Computed values

* F/Si(100) at a coverage of 13.5 atoms/nm² (starting from the clean p(2×2) buckled-dimer surface), one impact of a neutral 25 eV Ar atom, incident along the normal, aimed at a point 0.1 Å from the middle of the widest gap between the top atoms, on a line that passes 1.44 Å from F 0.5 Å below the top and 0.89 Å from Si 3.5 Å below the top, slab at 0 K, at the moment of the greatest force on the projectile: r2SCAN meta-GGA (remark: not checked against measurements; one trajectory, not a mean) potential energy with respect to the substrate at rest and the projectile at infinite separation 14.50 eV